Relaxed structures from a DFT study of O on Sb's site at the Al core of the 30° Shockley partial in AlSb (F-43m)

They can include metastable forms and reference structures, such as a clean host or a free molecule. Learned potentials proposed many of the starting structures, and made any amorphous part.

The defect in the dipole's cell (Al288OSb287, net moment 1 μB), relaxed in r2SCAN:
576
Lattice="23.3494 -21.4254 1.0394 22.1577 21.4254 -0.9375 0 0 17.4789" pbc="T T T"
Sb 13.608 10.259 -0.397
Al 16.149 11.149 -0.264
Al 31.3 11.121 -0.33
Sb 18.73 6.687 -0.204
Sb 26.314 6.666 -0.164
Al 28.83 7.549 -0.223
Al 21.262 7.564 -0.165
Sb 21.23 10.238 -0.183
Sb 28.792 10.221 -0.232
Al 23.756 11.122 -0.176
Sb 16.172 13.836 -0.247
Al 18.718 14.704 -0.157
Al 26.273 14.687 -0.175
Sb 23.887 3.106 -0.08
Al 18.806 4.014 -0.131
Al 26.406 3.994 -0.106
Sb 23.755 13.798 -0.142
Sb 18.781 17.381 -0.074
Sb 26.297 17.363 -0.096
Al 21.32 18.287 -0.041
Sb 14.12 -0.488 0.138
Al 24.01 0.434 0.051
Al 16.576 0.458 0.052
Al 14.143 -3.172 0.299
Al 29.281 -3.102 0.258
Sb 31.912 -7.544 0.424
Sb 34.47 -3.882 0.419
Al 11.685 -6.873 0.498
Al 34.441 -6.591 0.524
Sb 11.713 -4.242 0.508
Sb 9.138 -7.645 0.642
Al 6.643 -3.153 0.772
Al 37.026 -3.06 0.915
Sb 6.694 -0.458 0.931
Al 4.243 0.485 1.04
Sb 44.88 -0.456 1.156
Al 42.375 0.448 1.214
Sb 4.596 3.144 1.307
Sb 37.177 -0.408 1.362
Al 7.167 4.014 1.389
Sb 7.23 6.695 1.491
Al 37.52 4.066 1.561
Sb 37.596 6.728 1.631
Al 9.782 7.554 1.701
Sb 12.441 3.076 1.829
Sb 35.026 3.249 1.796
Al 32.568 7.624 1.837
Sb 32.562 10.284 1.845
Al 12.338 11.182 1.763
Sb 14.91 6.687 1.873
Sb 17.426 10.256 1.936
Sb 10.436 -0.671 1.998
Al 14.972 4.009 1.96
Sb 22.529 6.671 2.03
Sb 30.079 6.687 1.969
Al 17.448 7.576 1.966
Al 25.051 7.554 2.022
Sb 25.014 10.228 2.006
Al 19.963 11.131 1.999
Al 27.533 11.111 1.962
Sb 19.976 13.809 2.031
Sb 27.522 13.783 1.992
Sb 32.728 -0.45 2.132
Sb 20.084 3.116 2.078
Sb 27.635 3.109 2.105
Al 22.609 3.998 2.094
Al 30.131 4.015 2.065
Al 22.505 14.697 2.053
Sb 22.556 17.375 2.137
Al 25.08 18.281 2.117
Sb 25.31 -0.458 2.232
Al 27.821 0.44 2.199
Sb 20.291 -18.291 2.304
Al 22.84 -17.394 2.31
Sb 17.736 -0.45 2.296
Al 12.822 0.448 2.255
Al 20.245 0.447 2.252
Sb 22.96 -14.721 2.419
Al 25.494 -13.828 2.439
Al 22.988 -6.689 2.447
Sb 22.932 -4.015 2.378
Al 17.88 -3.125 2.404
Al 25.456 -3.128 2.385
Al 17.945 -13.815 2.488
Sb 25.532 -11.15 2.475
Sb 17.966 -11.143 2.522
Al 20.482 -10.254 2.476
Al 28.067 -10.26 2.528
Sb 20.468 -7.58 2.462
Sb 28.067 -7.582 2.501
Al 15.42 -6.714 2.544
Sb 15.379 -4.037 2.498
Sb 30.564 -4.007 2.487
Al 33.09 -3.069 2.539
Al 30.6 -6.683 2.585
Al 10.401 -3.286 2.62
Al 35.043 0.719 2.62
Sb 33.16 -11.173 2.69
Al 12.934 -10.304 2.663
Sb 12.923 -7.637 2.705
Sb 35.711 -7.545 2.741
Al 7.875 -6.762 2.841
Sb 7.886 -4.096 2.905
Al 38.263 -6.698 2.98
Al 8.159 0.455 3.002
Sb 38.327 -4.022 3.067
Al 40.887 -3.145 3.166
Sb 3.071 -0.46 3.232
Al 0.575 0.458 3.288
Sb 41.144 -0.476 3.387
Al 38.647 0.397 3.484
Sb 8.492 3.084 3.559
Sb 38.781 3.1 3.684
Al 36.357 7.607 3.842
Al 11.072 3.913 3.944
Sb 11.068 6.619 3.917
Al 33.853 4.174 4.004
Sb 33.823 6.813 4.013
Al 13.604 7.558 4.033
Sb 13.606 10.254 3.974
Al 31.304 11.148 4.048
Sb 28.795 10.244 4.143
Al 16.148 11.138 4.114
Sb 16.171 13.821 4.141
Sb 16.264 3.117 4.187
Sb 31.415 3.107 4.217
Al 18.804 4.006 4.249
Sb 18.726 6.682 4.17
Sb 26.315 6.673 4.211
Al 21.261 7.559 4.21
Al 28.825 7.573 4.156
Sb 21.232 10.236 4.188
Al 23.76 11.122 4.198
Sb 23.767 13.801 4.227
Al 18.712 14.697 4.22
Al 26.29 14.692 4.197
Sb 23.872 3.107 4.298
Al 26.379 3.999 4.283
Sb 18.773 17.373 4.314
Sb 26.34 17.373 4.271
Al 21.308 18.278 4.337
Sb 21.543 -0.453 4.427
Sb 29.021 -0.461 4.431
Al 24.05 0.438 4.411
Al 31.519 0.411 4.35
Sb 24.119 -18.286 4.49
Al 26.667 -17.386 4.528
Al 16.415 0.452 4.451
Al 19.121 -17.403 4.556
Sb 26.762 -14.71 4.627
Al 21.715 -13.824 4.619
Sb 24.255 -7.58 4.642
Al 19.209 -6.692 4.65
Sb 19.153 -4.018 4.586
Sb 26.73 -4.023 4.595
Al 21.665 -3.124 4.555
Al 29.256 -3.123 4.638
Sb 13.884 -0.468 4.565
Sb 19.199 -14.723 4.651
Al 29.305 -13.824 4.704
Sb 21.742 -11.147 4.658
Sb 29.349 -11.141 4.726
Al 16.716 -10.258 4.72
Al 24.266 -10.256 4.659
Sb 16.698 -7.587 4.715
Al 26.784 -6.697 4.673
Al 14.102 -3.14 4.673
Sb 14.211 -11.163 4.819
Al 31.891 -10.25 4.85
Sb 31.911 -7.555 4.793
Sb 34.481 -3.905 4.784
Al 11.629 -6.701 4.874
Al 34.446 -6.609 4.893
Sb 11.594 -4.002 4.891
Sb 9.129 -7.612 5.018
Al 6.711 -3.166 5.142
Sb 6.971 -0.479 5.243
Al 35.113 0.714 5.233
Al 37.064 -3.099 5.252
Al 4.44 0.453 5.37
Sb 44.818 -0.465 5.553
Al 42.32 0.446 5.623
Sb 37.431 -0.475 5.699
Sb 4.614 3.129 5.659
Al 7.176 4.004 5.736
Sb 7.236 6.687 5.848
Al 37.601 4.085 5.896
Sb 37.626 6.744 6.001
Sb 35.12 3.234 6.119
Al 9.785 7.551 6.064
Al 12.337 11.178 6.134
Sb 12.397 3.05 6.221
Sb 14.895 6.669 6.249
Al 32.574 7.642 6.218
Sb 32.565 10.295 6.222
Al 14.946 3.984 6.337
Sb 30.089 6.684 6.33
Al 17.437 7.563 6.34
Sb 17.422 10.244 6.311
Al 27.536 11.105 6.345
Al 30.148 4.009 6.384
Sb 22.536 6.671 6.405
Al 25.059 7.551 6.402
Sb 25.017 10.225 6.382
Al 19.961 11.123 6.369
Sb 19.979 13.8 6.4
Sb 27.518 13.776 6.375
Al 22.508 14.694 6.419
Sb 32.967 -0.39 6.491
Sb 20.098 3.12 6.455
Sb 27.649 3.108 6.471
Al 22.626 3.999 6.485
Sb 22.567 17.372 6.499
Al 25.09 18.284 6.473
Sb 17.77 -0.452 6.601
Sb 25.281 -0.46 6.629
Al 20.272 0.45 6.589
Al 27.782 0.436 6.607
Sb 20.379 -18.299 6.724
Al 22.899 -17.39 6.705
Sb 22.976 -14.713 6.796
Al 25.503 -13.814 6.814
Sb 25.541 -11.137 6.847
Al 20.491 -10.246 6.85
Sb 20.468 -7.573 6.84
Al 22.988 -6.687 6.823
Sb 15.384 -4.036 6.84
Sb 22.928 -4.014 6.757
Al 17.885 -3.124 6.761
Al 25.449 -3.13 6.762
Al 12.666 0.429 6.807
Al 17.974 -13.802 6.854
Sb 17.976 -11.132 6.897
Al 28.075 -10.25 6.901
Sb 28.079 -7.57 6.872
Al 15.429 -6.71 6.902
Sb 30.59 -3.987 6.851
Al 33.121 -3.04 6.893
Al 12.936 -10.293 7.005
Sb 12.927 -7.632 7.003
Al 30.614 -6.67 6.952
Sb 33.159 -11.178 7.059
Sb 35.707 -7.551 7.117
Al 7.875 -6.784 7.24
Al 10.375 -3.284 7.195
Sb 7.867 -4.119 7.321
Al 38.255 -6.695 7.361
Sb 38.305 -4.015 7.459
Al 40.866 -3.138 7.546
Sb 3.123 -0.455 7.526
Al 0.624 0.458 7.607
Al 7.999 0.484 7.558
Sb 10.368 -0.665 7.811
Sb 41.062 -0.463 7.806
Al 38.559 0.471 7.938
Sb 8.45 3.116 7.948
Sb 38.807 3.144 8.054
Al 36.371 7.618 8.21
Al 11.047 3.93 8.325
Al 33.859 4.1 8.301
Sb 11.057 6.631 8.292
Sb 13.605 10.259 8.347
Sb 33.856 6.754 8.359
Al 13.598 7.563 8.405
Sb 18.73 6.687 8.539
Al 28.847 7.542 8.536
Sb 28.8 10.215 8.521
Al 16.148 11.142 8.485
Al 31.316 11.094 8.451
Sb 16.174 13.827 8.514
Al 31.632 0.475 8.647
Sb 16.278 3.116 8.552
Sb 31.411 3.138 8.569
Al 18.804 4.014 8.614
Sb 26.329 6.663 8.591
Al 21.262 7.564 8.579
Sb 21.229 10.238 8.559
Al 23.755 11.122 8.567
Sb 23.754 13.798 8.6
Al 18.719 14.698 8.585
Al 26.273 14.687 8.569
Sb 26.298 17.363 8.647
Sb 23.917 3.111 8.685
Al 26.447 3.992 8.684
Sb 18.788 17.373 8.672
Al 21.326 18.281 8.701
Sb 21.507 -0.446 8.812
Sb 29.12 -0.445 8.768
Al 24.024 0.438 8.804
Al 16.575 0.458 8.793
Sb 24.159 -18.289 8.879
Al 19.157 -17.392 8.933
Al 26.697 -17.388 8.897
Al 21.656 -3.118 8.93
Sb 14.119 -0.489 8.879
Sb 19.212 -14.714 9.024
Sb 26.772 -14.711 8.994
Al 21.727 -13.818 8.992
Sb 21.752 -11.141 9.029
Al 24.275 -10.249 9.031
Sb 24.266 -7.573 9.013
Al 19.199 -6.684 9.024
Al 26.795 -6.685 9.042
Sb 19.14 -4.009 8.961
Sb 26.747 -4.01 8.963
Al 14.143 -3.173 9.041
Al 29.276 -3.113 9.001
Al 29.315 -13.833 9.07
Sb 29.352 -11.147 9.097
Al 16.709 -10.251 9.091
Sb 16.684 -7.579 9.089
Sb 14.195 -11.137 9.189
Al 31.892 -10.252 9.22
Sb 31.907 -7.557 9.165
Al 11.686 -6.875 9.241
Sb 11.713 -4.243 9.249
Sb 34.462 -3.906 9.156
Al 34.439 -6.609 9.267
Sb 9.146 -7.666 9.402
Al 6.644 -3.154 9.516
Al 37.023 -3.066 9.635
Sb 6.694 -0.459 9.673
Al 4.244 0.486 9.782
Sb 44.9 -0.463 9.897
Al 42.401 0.444 9.954
Sb 37.201 -0.408 10.081
Sb 4.595 3.145 10.052
Al 7.166 4.015 10.131
Sb 7.229 6.696 10.234
Al 37.621 4.08 10.263
Sb 37.625 6.742 10.374
Al 9.782 7.557 10.444
Sb 35.111 3.31 10.458
Al 12.338 11.188 10.508
Sb 12.436 3.076 10.567
Sb 14.907 6.687 10.613
Al 32.645 7.513 10.63
Sb 32.596 10.198 10.614
Sb 10.435 -0.672 10.737
Al 14.966 4.008 10.698
Sb 30.124 6.664 10.718
Al 17.445 7.574 10.708
Sb 25.015 10.228 10.748
Sb 17.425 10.253 10.682
Al 19.961 11.132 10.74
Al 27.534 11.109 10.706
Sb 27.523 13.782 10.734
Sb 20.086 3.117 10.82
Al 22.613 3.998 10.841
Al 30.307 3.998 10.849
Sb 22.532 6.671 10.771
Al 25.055 7.555 10.767
Sb 19.975 13.809 10.775
Al 22.504 14.699 10.794
Sb 32.76 -0.439 10.903
Sb 27.765 3.115 10.875
Sb 22.556 17.375 10.882
Al 25.08 18.282 10.858
Sb 17.735 -0.45 11.037
Sb 25.34 -0.446 10.982
Al 12.82 0.448 10.994
Al 20.245 0.447 10.993
Al 27.862 0.441 10.96
Sb 20.382 -18.3 11.109
Al 22.903 -17.391 11.082
Sb 22.943 -4.006 11.122
Al 17.88 -3.124 11.147
Al 25.468 -3.118 11.133
Sb 22.976 -14.715 11.172
Al 17.971 -13.801 11.221
Al 25.506 -13.822 11.186
Sb 25.539 -11.143 11.22
Al 20.494 -10.244 11.216
Sb 20.476 -7.57 11.204
Sb 28.072 -7.575 11.244
Al 22.996 -6.68 11.19
Sb 15.379 -4.037 11.24
Sb 30.57 -3.999 11.228
Sb 17.979 -11.132 11.262
Al 28.072 -10.254 11.271
Al 15.421 -6.715 11.289
Al 30.605 -6.676 11.324
Al 33.098 -3.066 11.274
Al 35.065 0.789 11.256
Sb 33.16 -11.169 11.434
Al 12.936 -10.302 11.411
Sb 12.921 -7.637 11.45
Al 10.4 -3.287 11.36
Sb 35.709 -7.535 11.491
Al 7.877 -6.765 11.587
Sb 7.887 -4.099 11.648
Al 38.256 -6.673 11.729
Al 8.159 0.457 11.741
Sb 38.308 -3.986 11.819
Al 40.882 -3.145 11.903
Sb 3.074 -0.459 11.975
Al 0.579 0.459 12.035
Sb 41.16 -0.481 12.121
Al 38.671 0.402 12.2
Sb 8.494 3.086 12.3
Sb 38.779 3.092 12.423
Al 36.37 7.611 12.587
Al 11.073 3.915 12.684
Sb 11.069 6.621 12.658
Sb 13.607 10.258 12.716
Sb 33.914 6.631 12.828
Al 13.605 7.56 12.774
Al 31.317 11.121 12.784
Sb 16.258 3.115 12.923
Al 34.275 3.95 12.91
Sb 18.724 6.68 12.908
Sb 26.328 6.669 12.946
Al 21.257 7.561 12.946
Al 28.844 7.56 12.893
Sb 21.23 10.237 12.926
Sb 28.802 10.233 12.879
Al 16.146 11.148 12.854
Al 23.756 11.125 12.935
Sb 16.167 13.834 12.881
Al 26.288 14.695 12.934
Sb 23.898 3.109 13.03
Sb 31.67 3.122 13.039
Al 18.796 4.004 12.984
Al 26.417 3.994 13.011
Sb 23.765 13.803 12.966
Al 18.711 14.704 12.961
Sb 26.34 17.376 13.011
Al 24.053 0.439 13.149
Al 31.601 0.439 13.148
Sb 18.765 17.38 13.056
Al 21.302 18.283 13.077
Sb 21.546 -0.452 13.165
Sb 29.087 -0.438 13.189
Al 16.41 0.451 13.189
Sb 24.143 -18.287 13.267
Al 19.122 -17.399 13.31
Al 26.684 -17.383 13.286
Sb 19.154 -4.022 13.327
Sb 26.753 -4.007 13.34
Al 21.665 -3.125 13.297
Sb 13.88 -0.47 13.304
Sb 19.189 -14.726 13.397
Sb 26.77 -14.706 13.375
Al 21.711 -13.824 13.365
Al 29.311 -13.817 13.448
Sb 21.741 -11.147 13.401
Al 24.267 -10.251 13.402
Sb 24.263 -7.574 13.385
Al 19.208 -6.696 13.392
Al 26.794 -6.682 13.417
Al 14.1 -3.142 13.414
Al 29.284 -3.1 13.389
Sb 29.355 -11.132 13.47
Al 16.718 -10.267 13.463
Sb 16.698 -7.595 13.458
Sb 31.915 -7.538 13.536
Sb 34.466 -3.872 13.531
Sb 14.214 -11.165 13.562
Al 31.895 -10.237 13.594
Al 11.627 -6.703 13.616
Al 34.445 -6.585 13.642
Sb 11.592 -4.003 13.632
Sb 9.134 -7.633 13.754
Al 35.267 1.23 13.821
Al 6.709 -3.159 13.878
Al 37.016 -3.005 13.979
Sb 6.972 -0.474 13.982
O 35.533 3.114 14.004
Al 4.441 0.455 14.113
Sb 44.808 -0.459 14.295
Sb 37.365 -0.343 14.418
Al 42.308 0.453 14.366
Sb 4.626 3.13 14.411
Al 37.169 3.846 14.456
Al 7.186 4.006 14.481
Sb 7.241 6.69 14.59
Sb 37.501 6.555 14.727
Al 9.79 7.556 14.805
Al 12.34 11.188 14.874
Sb 12.398 3.05 14.96
Sb 14.896 6.669 14.987
Al 32.604 7.592 14.961
Sb 17.423 10.245 15.046
Sb 32.573 10.256 14.952
Al 14.946 3.984 15.076
Al 30.204 4.001 15.122
Sb 22.532 6.671 15.136
Sb 30.102 6.675 15.066
Al 17.437 7.564 15.076
Al 25.054 7.553 15.127
Sb 25.013 10.226 15.114
Al 19.961 11.126 15.107
Al 27.532 11.106 15.072
Sb 19.979 13.803 15.138
Sb 27.516 13.777 15.108
Sb 20.091 3.117 15.184
Sb 27.685 3.109 15.192
Al 22.616 3.998 15.202
Al 22.507 14.698 15.157
Sb 22.564 17.376 15.238
Al 25.088 18.286 15.211
Sb 17.765 -0.455 15.338
Sb 33.171 -0.151 15.257
Al 20.266 0.447 15.324
Al 27.785 0.436 15.339
Sb 25.282 -0.463 15.363
Sb 20.343 -18.294 15.487
Al 22.876 -17.385 15.46
Sb 22.972 -14.71 15.54
Sb 22.924 -4.027 15.495
Al 17.882 -3.128 15.499
Al 25.448 -3.134 15.501
Al 12.666 0.43 15.547
Al 17.872 -13.912 15.591
Al 25.503 -13.805 15.556
Sb 17.929 -11.214 15.636
Sb 25.549 -11.125 15.588
Al 20.45 -10.291 15.589
Al 28.086 -10.225 15.642
Sb 20.451 -7.607 15.579
Sb 28.107 -7.536 15.613
Al 15.426 -6.717 15.642
Al 22.974 -6.705 15.562
Sb 15.381 -4.042 15.579
Sb 30.662 -3.901 15.597
Al 33.202 -2.869 15.643
Al 12.933 -10.301 15.746
Sb 12.924 -7.639 15.743
Al 30.648 -6.606 15.694
Sb 33.164 -11.17 15.799
Sb 35.708 -7.537 15.856
Al 10.374 -3.282 15.934
Al 7.871 -6.775 15.962
Al 38.248 -6.653 16.087
Sb 7.865 -4.112 16.053
Sb 38.281 -3.959 16.176
Al 40.851 -3.12 16.282
Sb 3.116 -0.452 16.266
Al 0.616 0.459 16.348
Al 8.001 0.486 16.297
Sb 41.03 -0.444 16.544
Sb 10.37 -0.663 16.551
Al 38.518 0.475 16.692
Sb 8.457 3.116 16.69
Sb 38.528 3.151 16.704
Al 41.121 4.018 16.683
Al 36.33 7.577 16.937
Sb 11.062 6.631 17.03
Al 11.053 3.931 17.066
Al 33.838 4.048 17.058
Sb 33.825 6.721 17.136
Al 13.602 7.563 17.143
Sb 16.28 3.116 17.29
Al 31.62 0.504 17.361
Sb 31.365 3.155 17.351
Sb 21.496 -0.453 17.545
Sb 29.113 -0.438 17.501
Sb 24.15 -18.288 17.619
Al 26.692 -17.385 17.637
Sb 26.773 -14.709 17.732
Al 21.69 -13.836 17.725
Sb 24.262 -7.581 17.749
Sb 19.134 -4.02 17.697
Sb 26.751 -4.01 17.7
Al 21.648 -3.126 17.665
Sb 19.161 -14.738 17.76
Al 29.317 -13.829 17.808
Sb 21.733 -11.158 17.766
Sb 29.355 -11.141 17.834
Al 16.694 -10.275 17.826
Al 24.261 -10.258 17.767
Sb 16.677 -7.598 17.825
Al 19.19 -6.697 17.76
Al 26.792 -6.686 17.779
Sb 14.185 -11.171 17.922
Al 31.894 -10.243 17.957
